Calculations on ruthenium on the titanium site (RuTi) in antiferrodistortive strontium titanate (charge +1, spin 3/2, about C1 symmetry, nucleus: Sr with 12 O at 2.66 to 2.85 Å, 3.4 Å from the atom with the most spin, mean of 3 alike) with PBEsol on HSE06 geometries (remark: some of the distortion may be the host's own; the isotropic part lacks core polarization) yield an isotropic hyperfine interaction constant A_iso for ⁸⁷Sr of -0.79 MHz and an axial hyperfine constant b(⁸⁷Sr) (with A∥ = a + 2b) of -0.15 MHz.